HfS2 (P-3m1) with P on 2.08% of the S sites (6.2×10²⁰ cm⁻³), bulk layered host at its undoped r2SCAN+rVV10 lattice constants, regularly spaced neutral dopants, without spin-orbit effects / r2SCAN on r2SCAN+rVV10 geometries (remark: not checked against measurements; the valence band edge is ill-defined) / shift on doping of the lowest level into which the valence band edge splits (minority spin) -0.248 eV / spectral weight of the lowest level into which the valence band edge splits (minority spin) 18 % / shift on doping of the second-lowest level into which the valence band edge splits (minority spin) -0.040 eV / spectral weight of the second-lowest level into which the valence band edge splits (minority spin) 52 % / shift on doping of the third-lowest level into which the valence band edge splits (minority spin) 0.550 eV / spectral weight of the third-lowest level into which the valence band edge splits (minority spin) 27 %
3C-SiC (space group F-43m) doped with 1.5×10²¹ cm⁻³ Pb occupying 3.12% of the C sites, neutral dopants arranged periodically, fixed undoped r2SCAN cell, without spin-orbit interaction / LAK on r2SCAN geometries (remark: not checked against measurements; the valence band edge is ill-defined) / shift on doping of the lowest level into which the valence band edge splits -0.312 eV / spectral weight of the lowest level into which the valence band edge splits 75 % / shift on doping of the second-lowest level into which the valence band edge splits 1.301 eV / spectral weight of the second-lowest level into which the valence band edge splits 20 %
Zn₂SnO₄ (P₄₁₂₂) with 6.25% Sb substitution for Zn (1.5×10²¹ cm⁻³), uncharged dopants in a regular array, each next to 4 oxygen atoms, r2SCAN lattice as before doping, point symmetry 2 at the dopant, SOC ignored / LAK on r2SCAN geometries (remark: not checked against measurements) / shift on doping of the lowest level into which the valence band edge splits -0.162 eV / spectral weight of the lowest level into which the valence band edge splits 24 % / shift on doping of the second-lowest level into which the valence band edge splits -0.065 eV / spectral weight of the second-lowest level into which the valence band edge splits 10 % / shift on doping of the third-lowest level into which the valence band edge splits 0.001 eV / spectral weight of the third-lowest level into which the valence band edge splits 58 %
As-doped β-Ga₂O₃ (C2/m, 4.17% of Ga sites substituted, 1.6×10²¹ cm⁻³), ordered array of neutral impurities, 6 nearest-neighbor O, pure host's r2SCAN lattice, local symmetry Cs, spin-orbit coupling neglected / HSE06 on r2SCAN geometries (remark: not checked against measurements; another form is close in energy, and other methods may prefer it) / shift on doping of the lowest level into which the valence band edge splits -0.066 eV / spectral weight of the lowest level into which the valence band edge splits 25 % / shift on doping of the second-lowest level into which the valence band edge splits -0.024 eV / spectral weight of the second-lowest level into which the valence band edge splits 68 %
Bi-doped ZnO (P63mc, 1.39% of Zn sites substituted, 5.9×10²⁰ cm⁻³), neutral dopants arranged periodically, fixed undoped r2SCAN cell, without spin-orbit interaction / LAK on r2SCAN geometries (remark: not checked against measurements) / shift on doping of the lowest level into which the valence band edge splits -0.258 eV / spectral weight of the lowest level into which the valence band edge splits 12 % / shift on doping of the second-lowest level into which the valence band edge splits 0.029 eV / spectral weight of the second-lowest level into which the valence band edge splits 83 %
In-doped α-Ga₂O₃ (R-3c) with 3.12% of the Ga sites substituted (1.3×10²¹ cm⁻³), neutral dopants arranged periodically, fixed undoped r2SCAN cell, without spin-orbit interaction / TASK on r2SCAN geometries (remark: not checked against measurements) / shift on doping of the lowest level into which the valence band edge splits -0.060 eV / spectral weight of the lowest level into which the valence band edge splits 20 % / shift on doping of the second-lowest level into which the valence band edge splits 0.028 eV / spectral weight of the second-lowest level into which the valence band edge splits 72 %
2H-WSe2 (P63/mmc) with Fe on 4.17% of the W sites (6.7×10²⁰ cm⁻³), bulk layered crystal, periodic array of neutral dopants, at the undoped r2SCAN+rVV10 lattice, site symmetry -6m2, no spin-orbit coupling / TASK on r2SCAN+rVV10 geometries (remark: not checked against measurements; another form is close in energy, and other methods may prefer it; the valence band edge is ill-defined) / shift on doping of the lowest level into which the valence band edge splits (majority spin) -0.158 eV / spectral weight of the lowest level into which the valence band edge splits (majority spin) 72 % / shift on doping of the second-lowest level into which the valence band edge splits (majority spin) 0.743 eV / spectral weight of the second-lowest level into which the valence band edge splits (majority spin) 24 %
Zn-doped cubic BN (F-43m) with 3.12% of the B sites substituted (2.7×10²¹ cm⁻³), neutral dopants arranged periodically, fixed undoped r2SCAN cell, without spin-orbit interaction / DFT (r2SCAN) (remark: not checked against measurements; its carriers are neither clearly free nor bound; the valence band edge is ill-defined) / shift on doping of the lowest level into which the valence band edge splits (minority spin) -0.597 eV / spectral weight of the lowest level into which the valence band edge splits (minority spin) 41 % / shift on doping of the second-lowest level into which the valence band edge splits (minority spin) 0.505 eV / spectral weight of the second-lowest level into which the valence band edge splits (minority spin) 55 %
diamond (Fd-3m) with Sn on 1.56% of the C sites (2.8×10²¹ cm⁻³), periodic array of neutral dopants, at the undoped r2SCAN lattice, no spin-orbit coupling / HSE06 on r2SCAN geometries (remark: not checked against measurements) / shift on doping of the lowest level into which the valence band edge splits -1.092 eV / spectral weight of the lowest level into which the valence band edge splits 30 % / shift on doping of the second-lowest level into which the valence band edge splits 0.536 eV / spectral weight of the second-lowest level into which the valence band edge splits 65 %
Ge (Fd-3m) with O on 0.781% of the Ge sites (3.4×10²⁰ cm⁻³), periodic array of neutral dopants, at the undoped r2SCAN lattice, site symmetry mm2, no spin-orbit coupling, conduction band edge taken at L / TASK on r2SCAN geometries (remark: not checked against measurements; another form is close in energy, and other methods may prefer it; its carriers are neither clearly free nor bound; the valence band edge is ill-defined) / shift on doping of the lowest level into which the valence band edge splits -0.170 eV / spectral weight of the lowest level into which the valence band edge splits 19 % / shift on doping of the second-lowest level into which the valence band edge splits -0.078 eV / spectral weight of the second-lowest level into which the valence band edge splits 31 % / shift on doping of the third-lowest level into which the valence band edge splits -0.009 eV / spectral weight of the third-lowest level into which the valence band edge splits 31 %
3C-SiC (space group F-43m) doped with 3.0×10²¹ cm⁻³ O occupying 6.25% of the Si sites, periodic dopants (q = 0, site sym. mm2), undoped r2SCAN cell, w/o SOC / LAK on r2SCAN geometries (remark: not checked against measurements) / shift on doping of the lowest level into which the valence band edge splits (majority spin) -0.256 eV / spectral weight of the lowest level into which the valence band edge splits (majority spin) 29 % / shift on doping of the second-lowest level into which the valence band edge splits (majority spin) 0.016 eV / spectral weight of the second-lowest level into which the valence band edge splits (majority spin) 30 % / shift on doping of the third-lowest level into which the valence band edge splits (majority spin) 0.104 eV / spectral weight of the third-lowest level into which the valence band edge splits (majority spin) 17 %
2H-MoSe2 (P63/mmc) with Si on 2.08% of the Se sites (6.7×10²⁰ cm⁻³), bulk layered crystal, periodic array of neutral dopants, at the undoped r2SCAN+rVV10 lattice, no spin-orbit coupling / r2SCAN on r2SCAN+rVV10 geometries (remark: not checked against measurements) / shift on doping of the lowest level into which the valence band edge splits -0.053 eV / spectral weight of the lowest level into which the valence band edge splits 89 % / shift on doping of the second-lowest level into which the valence band edge splits 0.827 eV / spectral weight of the second-lowest level into which the valence band edge splits 9 %